DFT results

At the r2SCAN level, Ag1 Ga2 Sc1 [P4/mmm, tetragonal] shows a shear modulus of 47.6 GPa, a Young's modulus of 122 GPa, a Poisson ratio of 0.28, a density of 6.93 g/cm³, a hydrostatic bulk modulus of 90.4 GPa and a universal anisotropy index of 0.16.
According to r2SCAN, Al16 Hf6 Ni7 [Fm-3m, cubic] has a shear modulus of 106 GPa, a Young's modulus of 256 GPa, a Poisson ratio of 0.21, a density of 7.45 g/cm³, a hydrostatic bulk modulus of 146 GPa and a universal anisotropy index of 0.08.
According to r2SCAN, Au6 Ba1 Ca5 [P2/m, monoclinic] has a shear modulus of 19.1 GPa, a Young's modulus of 50.9 GPa, a Poisson ratio of 0.33, a density of 8.47 g/cm³, a hydrostatic bulk modulus of 50.2 GPa and a universal anisotropy index of 0.09.
At the r2SCAN level, Al2 Ba1 O7 Sb2 [R32, rhombohedral] shows a shear modulus of 24.6 GPa, a Young's modulus of 65.1 GPa, a Poisson ratio of 0.32, a density of 4.39 g/cm³, a hydrostatic bulk modulus of 58.9 GPa and a universal anisotropy index of 1.1.
At the r2SCAN level, Cu3 La2 [Cmcm, orthorhombic] shows a shear modulus of 13.7 GPa, a Young's modulus of 37.9 GPa, a Poisson ratio of 0.39, a density of 6.93 g/cm³, a hydrostatic bulk modulus of 55.5 GPa and a universal anisotropy index of 0.38.
According to r2SCAN, Ir1 Mg1 Ni1 Sn1 [I-4m2, tetragonal] has a shear modulus of 63.5 GPa, a Young's modulus of 168 GPa, a Poisson ratio of 0.32, a density of 10.8 g/cm³, a hydrostatic bulk modulus of 159 GPa and a universal anisotropy index of 1.4.
At the r2SCAN level, Co1 Ge1 Zr2 [P21/m, monoclinic] shows a shear modulus of 59.1 GPa, a Young's modulus of 154 GPa, a Poisson ratio of 0.30, a density of 7.28 g/cm³, a hydrostatic bulk modulus of 130 GPa and a universal anisotropy index of 1.9.
At the r²SCAN+rVV10 level, C7H5CuN4S [P21/c] shows a shear modulus of 6.5 GPa, a Young's modulus of 17.2 GPa, a Poisson ratio of 0.33, a density of 2.03 g/cm³, a hydrostatic bulk modulus of 16.1 GPa and a universal anisotropy index of 3.5.